Calculated properties

Within r²SCAN+rVV10, the reaction Mo(CO)6 → Mo(CO)5* + CO* (dissociative adsorption) on uncovered Pt(111) surface (surface supercell of 1.07 nm²) (remark: its electronic state is in doubt) is found to have a net Bader charge of the reacting Pt atom at the saddle point of 0.01 e, a net Bader charge of the reacting Mo atom at the saddle point of 1.39 e and a net Bader charge of the reacting C atom at the saddle point of 1.01 e.